hexagonal Mn(0001) slab (P6₃/mmc), slab thickness = 4.0 Å
functional: r2SCAN
surface energy: 2.9 J/m2

stannite Cu2HgGeS4 (I-42m), Pd substituting for Cu, 1 in 8
functional: AM05
remark: doubtful: it includes the strain energy of another functional's geometry
substitution energy: 0.7 eV